First-principles data

Hf4Al2CF in P-3m1, #164
functional: DFT-PBEsol
formation energy: -0.77 eV per atom

Ba2Sr2Ti2Te7Se in P1, at 6 GPa
functional: DFT-PBEsol
lowest optical phonon at the zone centre (negative if imaginary): 30.78 cm⁻¹

ordered Al0.5Ga0.5Sb0.75As0.25 in P3m1, #156
functional: DFT (LDA)
formation energy: -0.18 eV per atom

LaGa6Pd in P4/mmm, #123
functional: r²SCAN+SOC
formation energy: -0.58 eV per atom

Cu4HfTe4 in I-42m
functional: PET-OMAD-S (machine-learned potential)
shear modulus (Hill average): 26.12 GPa
Young's modulus (Hill average): 68.04 GPa
elastic constant C11: 80.58 GPa
elastic constant C12: 40.73 GPa
elastic constant C13: 45.83 GPa
elastic constant C33: 92.98 GPa

2H-WSe2 in P63/mmc, #194, at p = 0.5 GPa
functional: r²SCAN+D3(BJ)
lattice constant a: 3.294 Å
lattice constant c: 12.97 Å
density: 9.313 g/cm³
mean distance to the nearest neighbour: 2.528 Å
shortest distance from Se to its first shell of neighbours: 2.528 Å
longest distance from Se to its first shell of neighbours: 2.528 Å
experimental value: WSe2 (P63/mmc) at ambient pressure: density 9.2 g/cm³; WSe2 (hexagonal, P63/mmc) at ambient pressure: a = 3.29, c = 12.95 Å

TaNb5C3 in Cm, #8
functional: AM05
remark: doubtful: it includes the strain energy of another functional's geometry
energy of mixing from Nb2C and Ta2C in the P-31m structure: -1.167 meV/atom

In5AlP4As2 in P3m1, #156, +2.4% isotropic strain within the (0001) plane
functional: DFT-PBEsol
volume: 26.3 Å³ per atom

ordered In0.4Al0.6N in R-3m, #166, at p = 7.5 GPa
functional: DFT-r2SCAN
lattice constant a: 3.000 Å
lattice constant c: 37.31 Å
density: 6.520 g/cm³
mean distance to the nearest neighbour: 2.092 Å
shortest distance from N to its first shell of neighbours: 2.048 Å
longest distance from N to its first shell of neighbours: 2.255 Å

ordered Cd0.6Mg0.4S0.8Se0.2 in R3m, #160
functional: MACE-MPA-0 (machine-learned potential)
remark: without LO-TO splitting
highest zone-center phonon frequency: 353 cm⁻¹

InAl3BAs5 in R3m, #160
functional: PET-OMat-S (machine-learned potential)
formation energy: -0.17 eV per atom

In2BNP2 in Cm, #8
functional: DFT-r2SCAN
lowest optical phonon at the zone centre (negative if imaginary): 77.97 cm⁻¹

Cu2In in C2/c, #15, +2.4% isotropic strain within the (010) plane
functional: DFT-r2SCAN
volume: 15.1 Å³ per atom

Mg3Sc2 in R-3m, #166
functional: DFT-PBEsol
remark: without LO-TO splitting
highest zone-center phonon frequency: 238 cm⁻¹

Tl3RbS2 in P-4m2, #115, at p = 0.5 GPa
functional: DFT-HSE06
volume: 34.1 Å³ per atom

Be3ZnSe4 in P-43m, #215
functional: PBEsol on HSE06 bands with spin–orbit coupling
electron mobility at 300 K (mean over directions): 191.3 cm²/(V s)
electron mobility at 300 K (in the strained plane, on average): 191.3 cm²/(V s)
electron mobility at 300 K (normal to the strained plane): 191.3 cm²/(V s)
hole mobility at 300 K (mean over directions): 113.3 cm²/(V s)
hole mobility at 300 K (in the strained plane, on average): 113.3 cm²/(V s)
hole mobility at 300 K (normal to the strained plane): 113.3 cm²/(V s)

HfNb3Se6 in R-3, #148
functional: DFT-PBEsol
elastic constant C13: 37.22 GPa
elastic constant C33: 128.5 GPa
elastic constant C44: 48.41 GPa
Poisson's ratio (Hill average): 0.217
longitudinal speed of sound in a polycrystal: 3.996 km/s
transverse speed of sound in a polycrystal: 2.402 km/s

GeSi2 in P-3m1, #164, -3% isotropic strain within the (0001) plane
functional: DFT-r2SCAN
lowest optical phonon at the zone centre (negative if imaginary): 81.22 cm⁻¹
mean lattice thermal conductivity at 300 K: 81.39 W/(m K)
lattice thermal conductivity across the c axis at 300 K: 89.61 W/(m K)
lattice thermal conductivity along the c axis at 300 K: 64.95 W/(m K)
mean lattice thermal conductivity at 300 K with a single isotope of each element: 95.50 W/(m K)

SrCaZrPbO6 in R3, #146, uniaxially strained by -1.6% along [1-100]
functional: DFT-r2SCAN
lowest optical phonon at the zone centre (negative if imaginary): 106.2 cm⁻¹
mean electronic relative permittivity: 4.523
long-wavelength refractive index (mean over directions): 2.127

Ba4SrAu2S2O6 in C2/m, #12
functional: DFT-r2SCAN
density: 6.391 g/cm³
mean distance to the nearest neighbour: 2.255 Å
lattice constant a: 10.19 Å
lattice constant b: 10.13 Å
lattice constant c: 7.557 Å
β of the conventional cell: 127.4 °

CsBC in P-6m2, #187
functional: PBEsol+D3(BJ)
density of states within about 0.2 eV of the Fermi level: 0.094 states/eV per atom
shear modulus (Hill average): 87.22 GPa
Young's modulus (Hill average): 210.4 GPa
elastic constant C11: 363.2 GPa
elastic constant C12: 106.0 GPa
elastic constant C13: -3.09 GPa

YScGa in P4/nmm, #129
functional: SCAN
volume: 23.8 Å³ per atom

ordered Cd0.25Hg0.75Se0.5S0.25Te0.25 in Cm, #8
functional: DFT-r2SCAN
volume: 29.9 Å³ per atom

ordered HgAs1.5P0.5 in Pc, #7
functional: DFT-r2SCAN
remark: doubtful
mean electronic relative permittivity: 14.09
long-wavelength refractive index (mean over directions): 3.754

ordered YSc0.5In0.5N2 in P4/mmm, #123, (001) biaxial strain, ε∥ = +3%, ε⊥ = 0
functional: MACE-MPA-0 (machine-learned potential)
lowest optical phonon at the zone centre (negative if imaginary): -193.2 cm⁻¹

SbGa2Al3As6 in P3m1, #156
functional: HISS
remark: doubtful: the gap is so narrow that the bands may be inverted
mean electron effective mass: 0.64 electron masses

Ti3CoIr2Al6 in Cmmm, #65
functional: DFT-PBEsol
remark: doubtful: it relaxed to a cell whose proportions differ from the given one's by over 8%
density of states within about 0.4 eV of the Fermi level: 0.665 states/eV per atom
shear modulus (Hill average): 87.64 GPa
Young's modulus (Hill average): 221.1 GPa
highest zone-centre vibration of the computed cell: 378.3 cm⁻¹
energy of mixing from TiCoAl2 and TiIrAl2 in the P4/mmm structure: 2.403 meV/atom
Poisson's ratio (Hill average): 0.262

CuAl5 in C2/m, #12
functional: PET-OMAD-S (machine-learned potential)
remark: without LO-TO splitting
highest zone-center phonon frequency: 349 cm⁻¹

Ta2MoLi in P4/mmm, #123
functional: HSEsol
density of states within about 0.2 eV of the Fermi level: 0.610 states/eV per atom
mean Fermi velocity: 4.865 10⁵ m/s

HfTiMo2 in P4/mmm
functional: PET-OMAD-S (machine-learned potential)
remark: without LO-TO splitting
highest zone-center phonon frequency: 266 cm⁻¹

Cs2Te5 in C2/m, #12
functional: DD-RSH-CAM
calculated band gap: 1.19 eV

Ga3PSb2 in P3m1, #156
functional: LAK
density of states within about 0.2 eV of the Fermi level: 0.020 states/eV per atom